Simulation summary

formula  case  method  remark  ⟨Z*$_{aa}$⟩ of Hf [e]  site-averaged b-axis Born effective charge of hafnium [e]  average dynamical effective charge of hafnium in the c direction [e]  ⟨Z*$_{aa}$⟩ of O [e]  site-averaged b-axis Born effective charge of oxygen [e]  average dynamical effective charge of oxygen in the c direction [e]
perovskite SrHfO3 with 4 Ba for Sr in 8 formula units  one quasi-random cell, stress-free, space group Pmm2, pseudocubic axes a ≤ b ≤ c  PBEsol on r2SCAN+rVV10 geometries  not checked against measurements  5.78  5.78  5.83  -2.80  -2.80  -2.85